Calculated properties

Q: What does r2SCAN+rVV10 give for the Va<sub>Se</sub><sup>0</sup> defect in MgHg<sub>2</sub>CdSe<sub>4</sub> (I-42m, no. 121) (Se-rich)?
A: The E<sub>form</sub> is 2.1 eV.